First-principles data

When EuPtIn (Pnma, #62) is calculated with DFT-r2SCAN, the average volume per atom is 23.4 Å³ per atom.